DFT results

formula & space group & system & functional & result \\
\hline
CdZnSe2 & P-4m2 & +2% biaxial strain in the (001) plane & r²SCAN & volume 26.0 Å³/atom \\
Ag2ZnSiS2Se2 & C2 & - & PBEsol & mean electron effective mass 0.14 m_e \\
intermetallic Nb3W2Al & #123 & same cell size and shape as V3W2Al & r²SCAN & resistivity from phonons at 300 K (in the basal plane) 17.86 μΩ cm; resistivity from phonons at 300 K (along c) 18.31 μΩ cm; electron-phonon coupling constant λ 0.387; electrons' mean free path at 300 K 7.440 nm \\
SrRu2S4O2 & C2 & -1% biaxial strain in the (001) plane & r²SCAN+SOC & volume 18.8 Å³/atom \\